Calculations on Cd<sub>2</sub>CsMgPrS<sub>5</sub> in P3m1, No. 156 (carriers: electrons) with PBEsol, with HSE06's band energies yield an electron mobility from full matrix elements, along the best axis of 120 cm²/(V s), an electron mobility in the basal plane, where the crystal is tetragonal, trigonal or hexagonal of 120 cm²/(V s), an electron mobility along c, where the crystal is tetragonal, trigonal or hexagonal of 74 cm²/(V s), a weighted electron mobility, the mobility times the density-of-states mass to the power 3/2 of 18 cm²/(V s), a momentum relaxation time of electrons of 19 fs and a size of the Seebeck coefficient with 10¹⁸ electrons per cm³, by that model of 310 μV/K.
Calculations on AlCuSeTe in P222<sub>1</sub>, No. 17 (carriers: electrons) with PBEsol, with HSE06's band energies yield an electron mobility from full matrix elements, along the best axis of 1200 cm²/(V s), a weighted electron mobility, the mobility times the density-of-states mass to the power 3/2 of 92 cm²/(V s), a momentum relaxation time of electrons of 130 fs, a size of the Seebeck coefficient with 10¹⁸ electrons per cm³, by that model of 240 μV/K, an acoustic phonons' share of the electrons' resistance, to the nearest 5% of 0.00 % and an electrons' density-of-states mass on HSE06's bands of 0.19 mₑ.
Calculations on alpha-PbO2-type GeO<sub>2</sub> (carriers: electrons) with PBEsol, with HSE06's band energies yield an electron mobility from full matrix elements, along the best axis of 580 cm²/(V s), a weighted electron mobility, the mobility times the density-of-states mass to the power 3/2 of 69 cm²/(V s), a momentum relaxation time of electrons of 79 fs, a size of the Seebeck coefficient with 10¹⁸ electrons per cm³, by that model of 270 μV/K, an acoustic phonons' share of the electrons' resistance, to the nearest 5% of 5 % and an electrons' density-of-states mass on HSE06's bands of 0.25 mₑ.
Calculations on ordered In<sub>0.5</sub>Al<sub>1.5</sub>O<sub>3</sub> in R3, No. 146 (carriers: electrons) with PBEsol, with HSE06's band energies yield an electron mobility from full matrix elements, along the best axis of 210 cm²/(V s), an electron mobility in the basal plane, where the crystal is tetragonal, trigonal or hexagonal of 210 cm²/(V s), an electron mobility along c, where the crystal is tetragonal, trigonal or hexagonal of 180 cm²/(V s), a weighted electron mobility, the mobility times the density-of-states mass to the power 3/2 of 47 cm²/(V s), a momentum relaxation time of electrons of 44 fs and a size of the Seebeck coefficient with 10¹⁸ electrons per cm³, by that model of 320 μV/K.
With PBEsol, with HSE06's band energies, we obtain for AlTe (aluminum telluride) in R-3m, No. 166 (carriers: electrons) (remark: not converged) an electron mobility from full matrix elements, along the best axis of 150 cm²/(V s) and an electron mobility along c, where the crystal is tetragonal, trigonal or hexagonal of 150 cm²/(V s).
With PBEsol, with HSE06's band energies, we obtain for GeSi4O2S4 in I-4m2 (carriers: both) an electron mobility from full matrix elements, along the best axis of 110 cm²/(V s), an electron mobility in the basal plane, where the crystal is tetragonal, trigonal or hexagonal of 110 cm²/(V s), an electron mobility along c, where the crystal is tetragonal, trigonal or hexagonal of 52 cm²/(V s), a weighted electron mobility, the mobility times the density-of-states mass to the power 3/2 of 65 cm²/(V s), a momentum relaxation time of electrons of 29 fs and a size of the Seebeck coefficient with 10¹⁸ electrons per cm³, by that model of 410 μV/K.
Calculations on B<sub>3</sub>NaSi in Pnma, No. 62 (carriers: electrons) with PBEsol, with HSE06's band energies yield an electron mobility from full matrix elements, along the best axis of 130 cm²/(V s), a weighted electron mobility, the mobility times the density-of-states mass to the power 3/2 of 180 cm²/(V s), a momentum relaxation time of electrons of 32 fs, a size of the Seebeck coefficient with 10¹⁸ electrons per cm³, by that model of 480 μV/K, an acoustic phonons' share of the electrons' resistance, to the nearest 5% of 10 % and an electrons' density-of-states mass on HSE06's bands of 1.55 mₑ.
With PBEsol, with HSE06's band energies, we obtain for zinc-blende GeC in F-43m (carriers: both) an electron mobility from full matrix elements, along the best axis of 980 cm²/(V s), a weighted electron mobility, the mobility times the density-of-states mass to the power 3/2 of 660 cm²/(V s), a momentum relaxation time of electrons of 180 fs, a size of the Seebeck coefficient with 10¹⁸ electrons per cm³, by that model of 400 μV/K, an acoustic phonons' share of the electrons' resistance, to the nearest 5% of 55 % and an electrons' density-of-states mass on HSE06's bands of 0.77 mₑ.
Calculations on Th3P4-type As<sub>4</sub>Th<sub>3</sub> (carriers: electrons) with PBEsol, with HSE06's band energies yield an electron mobility from full matrix elements, along the best axis of 540 cm²/(V s), a weighted electron mobility, the mobility times the density-of-states mass to the power 3/2 of 180 cm²/(V s), a momentum relaxation time of electrons of 99 fs, a size of the Seebeck coefficient with 10¹⁸ electrons per cm³, by that model of 370 μV/K, an acoustic phonons' share of the electrons' resistance, to the nearest 5% of 5 % and an electrons' density-of-states mass on HSE06's bands of 0.49 mₑ.
Calculations on KSnSb in P63mc (carriers: electrons) with PBEsol, with HSE06's band energies yield an electron mobility from full matrix elements, along the best axis of 350 cm²/(V s), an electron mobility in the basal plane, where the crystal is tetragonal, trigonal or hexagonal of 350 cm²/(V s), an electron mobility along c, where the crystal is tetragonal, trigonal or hexagonal of 150 cm²/(V s), a weighted electron mobility, the mobility times the density-of-states mass to the power 3/2 of 220 cm²/(V s), a momentum relaxation time of electrons of 41 fs and a size of the Seebeck coefficient with 10¹⁸ electrons per cm³, by that model of 450 μV/K.